Simulation summary

near-interface V_N, SiO2 on the polar faces of Al0.25Ga0.75N, 3.9 Å into the Al0.25Ga0.75N from interface 1, the metal face, (0001), of Al0.25Ga0.75N against SiO2, at a site bonded to 2 Al + 2 Ga | r2SCAN meta-GGA (remark: one site in one model; includes a wider rearrangement of the stack; the same calculation in HSE06 missed its lab check) | +1/0 trap level above the Al0.25Ga0.75N valence band edge 2.59 eV | 0/-1 trap level above the Al0.25Ga0.75N valence band edge 2.87 eV
Ga vacancy with added 2 H near the interface of Si3N4 on the polar faces of Al0.25Ga0.75N, 3.2 Å into the Al0.25Ga0.75N from interface 1, the metal face, (0001), of Al0.25Ga0.75N against Si3N4 | TASK (remark: one site in one model; one charge is only metastable; the same calculation in HSE06 missed its lab check) | +2/+1 trap level above the Al0.25Ga0.75N valence band edge -0.16 eV | +1/0 trap level above the Al0.25Ga0.75N valence band edge -0.21 eV
V_N–Cl complex near the Al2O3/Al0.25Ga0.75N(0001) interface, 1.5 Å into the Al0.25Ga0.75N from interface 1, the Ga face, (0001), of Al0.25Ga0.75N against Al2O3 | HSE06 hybrid DFT (remark: one site in one model; a metastable level; this method missed its lab check) | +2/+1 trap level above the Al0.25Ga0.75N valence band edge 3.49 eV | +1/0 trap level above the Al0.25Ga0.75N valence band edge 3.30 eV